## YCuGe (space group P6₃/mmc), temperature: 2400
PET-MAD results
linear thermal expansivity α averaged over 300–2400 K in MD with a foundation potential: 14.4 ppm/K
max-to-min spread Δα of the unit-cell axial expansivities between 300 and 2400 K in MD simulations using a universal potential: 16.0 ppm/K